According to DFT-r2SCAN, triclinic magnesium pyrovanadate (ε_biax = -1% in the (010) plane) has a longest distance from O to its first shell of neighbours of 1.811 Å and a strain normal to the (010) plane of 0.751 %.
According to r2SCAN+D3(BJ), AgNCO (space group Cmcm, no. 63) (ε_biax = -2% in the (100) plane) has a longest distance from O to its first shell of neighbours of 1.230 Å.